crystal; symmetry; case; method; result
CaPd2Ga3; P6/mmm, #191; neutral Pd vacancy (V_{Pd}), 36-atom cell; HSE06; near-Fermi-level density of states (DOS, window half-width ≈ 0.4 eV) 0.354 states/eV per atom
HfFe4Ge2; P42/mnm, #136; -; HSE06; "near-Fermi-level density of states (DOS, window half-width ≈ 0.4 eV) 0.409 states/eV per atom; near-E_F spin polarization -47.78 %; maximum local spin moment 3.001 μB"